bare Ir(111) surface, Co atom (in C11H10Co2O5; bonded to 4 C and Co, and to Ir of the surface) of the adsorbed product of the step CCTBA → CO* + C11H10Co2O5* (CCTBA dissociates at its Co-C bond), adsorbate coverage of 0.98 per nm² by r2SCAN+rVV10 (remark: the product may have lower forms) -> shortest bond length Co-C 1.88 Å, longest bond length Co-C 1.99 Å, bond length Co-Co 2.49 Å, bond length Co-Ir (to the surface) 2.73 Å, height above the adsorbate-free surface's top heavy atom 2.3 Å